Computed values

hexagonal Zr$_{3}$PtCu$_{2}$Al$_{3}$ (P$\bar{6}$2m); r²SCAN+SOC; electronic density of states near the Fermi level (within about 0.2 eV): 0.442 states/eV per atom
Sr2Pt4Si3 (I-4m2), (100) surface, 8.3 Å film; DFT (PBEsol); electronic density of states near the Fermi level (within about 0.2 eV): 0.526 states/eV per atom
tetragonal MnCo$_{4}$ (I4/m); MEAM (force field); K$_{0}$: 189 GPa
tetragonal Ag$_{2}$MnSiS$_{4}$ (I$\bar{4}$2m); DFT (r2SCAN); K$_{0}$: 65 GPa
hexagonal ZrTa$_{4}$C$_{3}$ (P6$_{3}$/mmc); DFT (r2SCAN); a-axis length: 3.137 angstrom; unit-cell parameter c: 25.72 angstrom
Co2PdNi3 (C2/m), (100) surface, 8.2 Å film; DFT (PBEsol); total magnetic moment per atom: 1.0 μB per atom
monoclinic Fe$_{4}$ZnGa (C2/m), (010) slab, 8.1 Å film; DFT (r2SCAN); average nearest-neighbor distance ⟨d$_{NN}$⟩: 2.467 angstrom; distance between the top and bottom atomic planes of the slab: 6.242 angstrom; minimum nearest-neighbour distance: 2.438 angstrom
ZrTaSe4 (P-3m1), Br substituting for Se (next to 3 Ta), 1 in 16; rVV10; ΔE$_{sub}$: -0.8 eV
cubic NaMoF$_{6}$ (Fm$\bar{3}$m), (001) slab, 12.6 Å film; r²SCAN+rVV10; electronic density of states near the Fermi level (within about 0.2 eV): 0.370 states/eV per atom; DOS spin polarization near E$_{F}$: 100 %; highest spin magnetic moment among all atomic sites: 0.674 μB
monoclinic Ca$_{5}$P$_{8}$ (C2/m), substitutional La on the Ca site (site 1 of 3), 1 in 10; DFT (LDA) (remark: doubtful: it includes the strain energy of another functional's geometry); ΔE$_{sub}$: 0.0 eV
orthorhombic La$_{4}$SbSe$_{2}$S (Imma); DFT (r2SCAN); cell volume per atom: 29 Å³/atom
Sc2Br2Cl (C2/m), neutral Li interstitial, 30-atom cell; r²SCAN+D3(BJ); maximum atomic displacement in the host lattice: 0.207 angstrom
rhombohedral LaCr$_{4}$Se$_{8}$ (R$\bar{3}$m); DFT (r2SCAN); electronic density of states near the Fermi level (within about 0.4 eV): 0.299 states/eV per atom; DOS spin polarization near E$_{F}$: 78.02 %; highest spin magnetic moment among all atomic sites: 3.071 μB
rhombohedral K$_{4}$CdBr$_{6}$ (R$\bar{3}$c), neutral K vacancy (6-fold site), 44-atom cell; hybrid DFT (HSE06); theoretical gap between the highest occupied and lowest unoccupied levels: 0.000 eV
cubic Y2O3 (Ia-3), Na substituting for Y (site 1 of 2), 1 in 16; SOGGA; ΔE$_{sub}$: 9.2 eV
cubic CdO (Fm$\bar{3}$m), substitutional Gd on the Cd site, 1 in 16; DFT (r2SCAN); ΔE$_{sub}$: -5.2 eV